First-principles data

[optB86b-vdW on r2SCAN geometries] tungsten mononitride (space group Pm-3m, No. 221), Si replacing N (remark: not checked against measurements): solution energy (against bulk Si and N2) = 2.80 eV
[rev-vdW-DF2 on r2SCAN+rVV10 geometries] hydrogenated amorphous silicon carbon nitride (SiCN:H) with 39 at.% H (model composition Si36N22C28H54), one Xe atom, most favorable site in one cell, center to nearest glass atom 2.11 Å before insertion, shortest contact after insertion 2.76 Å for Xe–H (remark: not checked against measurements; the glass is a bond-switching model): solution energy (from the free gas, negative if bound) = 0.27 eV
[r2SCAN] NiSi (space group Pnma), Al on Ni's site, rich limits set by the pure elements or spontaneous vacancies, ignoring other compounds (remark: not checked against measurements): solution energy (Ni-rich, Al from bulk Al) = 2.26 eV, solution energy (Si-rich, Al from bulk Al) = 1.32 eV
[PBEsol on rescaled r2SCAN geometries] CuAl2 (space group I4/mcm), interstitial C, most stable site, C next to 4 Al, C taken from CH4 with release of H2 (remark: not checked against measurements): solution energy (without zero-point energy) = 2.66 eV, solution energy (with zero-point energy from r2SCAN) = 2.11 eV
[RPBE on rescaled r2SCAN geometries] titanium diboride (space group P6/mmm, No. 191), O in an interstitial position, energetically preferred site, O with 1 neighboring B, referenced to O2 gas (remark: not checked against measurements): solution energy (without zero-point energy) = 2.79 eV, solution energy (with zero-point energy from r2SCAN) = 2.87 eV
[r2SCAN] titanium disilicide (space group Fddd, No. 70), N at a vacancy trap on the Si sublattice, N coordinated by 1 Si and 3 Ti, vacancy formation energy included, N from NH3 releasing H2, removed Si referenced to elemental Si (remark: not checked against measurements): solution energy (without zero-point energy) = 2.89 eV, solution energy (with zero-point energy) = 2.46 eV
[optB86b-vdW on r2SCAN geometries] pentatitanium trisilicide (space group P63/mcm, No. 193), Pt replacing Ti, energetically preferred inequivalent site, rich-limit μ set by the bulk elements or by vacancies forming spontaneously, secondary compounds excluded (remark: not checked against measurements; a lower electronic state may exist): solution energy (Ti-rich, Pt from bulk Pt) = 0.41 eV, solution energy (Si-rich, Pt from bulk Pt) = -0.83 eV
[r2SCAN on r2SCAN+rVV10 geometries] non-crystalline HfO2, one H2 molecule, most favorable site in one cell, center to nearest glass atom 1.44 Å before insertion, shortest contact after insertion 1.88 Å for H–O (remark: not checked against measurements; a learned potential made the glass; bonds of the glass change; for the intact gas, which may also react with the glass): solution energy (from the free gas, negative if bound) = 0.70 eV
[PBEsol on r2SCAN geometries] hafnium(III) nitride (space group Fm-3m, No. 225), Ru in an interstitial position (remark: not checked against measurements; it pushes an atom of N off its site): solution energy (against bulk Ru) = 9.52 eV
[optB86b-vdW on r2SCAN geometries] NbN (space group P-6m2), Ru on N's site (remark: not checked against measurements; may not be converged with the cell's size): solution energy (against bulk Ru and N2) = 9.93 eV
[r2SCAN+rVV10 on r2SCAN geometries] single interstitial Ni atom in a-SiO2, q = +2, midgap Fermi level, mean over the most stable site in each supercell (remark: not checked against measurements; a learned potential made the glass): solution energy (against bulk Ni) = 3.99 eV, solution energy (against a free Ni atom) = -0.85 eV
[rev-vdW-DF2 on r2SCAN+rVV10 geometries] amorphous ZrSiO4, one He atom, at one cell's lowest site, centred 2.78 Å from the nearest atom of the undisturbed glass, closest contact He to O 2.79 Å (remark: not checked against measurements; a learned potential made the glass): solution energy (from the free gas, negative if bound) = -0.04 eV
[r2SCAN+rVV10 on r2SCAN geometries] an extra Rb atom in organosilicate glass (SiCOH) with CH2 as a quarter of its bridges, charge +1, Fermi level at mid-gap, mean over cells' lowest sites (remark: not checked against measurements; the glass is a bond-switching model): solution energy (against bulk Rb) = -1.87 eV, solution energy (against a free Rb atom) = -2.70 eV
[r2SCAN+rVV10] organosilicate glass (SiCOH) with 25% of its bridges as Si-CH2-Si (Si32C16O48H32 model), one Cl2 molecule, most favorable site in one cell, center to nearest glass atom 2.84 Å before insertion, shortest contact after insertion 2.66 Å for Cl–O (remark: not checked against measurements; the glass is a bond-switching model; for the intact gas, which may also react with the glass): solution energy (from the free gas, negative if bound) = -0.55 eV, zero-point correction to the solution energy = 0.02 eV
[r2SCAN on r2SCAN+rVV10 geometries] BPSG (Si28B6P4O75 model, Si:B:P = 14:3:2), one CO molecule, most favorable site in one cell, center to nearest glass atom 3.15 Å before insertion, shortest contact after insertion 2.90 Å for C–B (remark: not checked against measurements; the glass is a bond-switching model): solution energy (from the free gas, negative if bound) = -0.10 eV
[r2SCAN] Rh (space group Fm-3m), Hf on Rh's site (remark: not checked against measurements): solution energy (against bulk Hf) = -2.61 eV